DFT results

According to DFT-r2SCAN, Ni$_{8}$SnP$_{24}$ (Pm-3) has a density of 4.57 g/cm³, an energy above competing phases of 62 meV/atom, a cohesive energy of 3.95 eV/atom and a states at Fermi level of 0.58 per eV per atom.